Simulation summary

r²SCAN gives CaIn4 [C2/m, no. 12] a nearest neighbours (In–In) of 2.82 Å and a nearest neighbours (Ca–In) of 3.34 Å.

r²SCAN+rVV10 predicts that Tl2MnTe2 [Ibam] has a nearest neighbours (Mn–Te) of 2.73 Å and a nearest neighbours (Tl–Te) of 3.37 Å.

r²SCAN+rVV10 gives TlCuOsCl6 [C2] a nearest neighbours (Os–Cl) of 2.32 Å, a nearest neighbours (Cu–Cl) of 2.34 Å and a nearest neighbours (Tl–Cl) of 3.10 Å.

r²SCAN+rVV10 gives C16H10ClN3O2Zn [P21/m, no. 11] a nearest neighbours (C–H) of 1.08 Å, a nearest neighbours (C–O) of 1.26 Å, a nearest neighbours (C–N) of 1.34 Å, a nearest neighbours (C–C) of 1.38 Å, a nearest neighbours (Zn–N) of 2.09 Å and a nearest neighbours (Zn–Cl) of 2.25 Å.

r²SCAN predicts that Ti3P [I-4, no. 82] has a nearest neighbours (Ti–P) of 2.49 Å.

r²SCAN predicts that SrPt5P2 [Immm, no. 71] has a nearest neighbours (Pt–P) of 2.27 Å and a nearest neighbours (Sr–P) of 3.18 Å.

r²SCAN predicts that KH3PO3F [P21/c, no. 14] has a nearest neighbours (H–O) of 1.01 Å, a nearest neighbours (H–F) of 1.03 Å, a nearest neighbours (H–P) of 1.40 Å, a nearest neighbours (P–O) of 1.51 Å and a nearest neighbours (K–F) of 2.63 Å.

r²SCAN+rVV10 predicts that ZrIBr2 [Ama2, no. 40] has a nearest neighbours (Zr–Br) of 2.70 Å and a nearest neighbours (Zr–I) of 2.90 Å.

r²SCAN predicts that Sr3Ni2As3 [Cmcm] has a nearest neighbours (Ni–As) of 2.38 Å and a nearest neighbours (Sr–As) of 3.02 Å.

r²SCAN predicts that TiIrPtZn [F-43m] has a nearest neighbours (Ir–Zn) of 2.66 Å, a nearest neighbours (Ti–Ir) of 2.66 Å and a nearest neighbours (Ti–Pt) of 2.66 Å.

r²SCAN gives Ba5Sr6Ca [Immm, no. 71] a nearest neighbours (Ba–Ca) of 4.10 Å, a nearest neighbours (Sr–Ca) of 4.12 Å, a nearest neighbours (Ba–Sr) of 4.25 Å and a nearest neighbours (Ba–Ba) of 4.32 Å.

r²SCAN predicts that Sr2ZnTaO6 [P21/c, no. 14] has a nearest neighbours (Ta–O) of 1.97 Å, a nearest neighbours (Zn–O) of 2.04 Å and a nearest neighbours (Sr–O) of 2.56 Å.

r²SCAN predicts that Mn2Co4GaSn [R-3m, no. 166] has a nearest neighbours (Mn–Co) of 2.42 Å, a nearest neighbours (Co–Ga) of 2.46 Å and a nearest neighbours (Co–Sn) of 2.54 Å.

r²SCAN predicts that MgGa3 [Pm-3m, no. 221] has a nearest neighbours (Mg–Ga) of 2.93 Å.

r²SCAN+rVV10 gives Rb5N2I4 [P2/m] a nearest neighbours (N–N) of 1.17 Å, a nearest neighbours (Rb–N) of 2.81 Å and a nearest neighbours (Rb–I) of 3.68 Å.

r²SCAN gives MoCrGa [I4mm, no. 107] a nearest neighbours (Mo–Cr) of 2.57 Å and a nearest neighbours (Cr–Ga) of 2.67 Å.